Task: estimate the r2SCAN+rVV10 result for BiK$_{2}$ScTe$_{4}$ (P2/m, No. 10).
Answer: average second-order on-site IFC of K atoms 30 N/m, average second-order on-site IFC of Bi atoms 80 N/m, average second-order on-site IFC of Sc atoms 79 N/m and average second-order on-site IFC of Te atoms 72 N/m

Task: estimate the r²SCAN result for C$_{2}$NiSr (Amm2, No. 38).
Answer: average second-order on-site IFC of Sr atoms 105 N/m, average second-order on-site IFC of Ni atoms 184 N/m and average second-order on-site IFC of C atoms 380 N/m

Task: estimate the r²SCAN result for RuSi$_{2}$ (Cmce, No. 64).
Answer: average second-order on-site IFC of Ru atoms 320 N/m and average second-order on-site IFC of Si atoms 206 N/m

Q: What does r2SCAN+rVV10 give for Sb2S3 (P-1)?
A: The average second-order on-site IFC of Sb atoms is 159 N/m and the average second-order on-site IFC of S atoms is 113 N/m.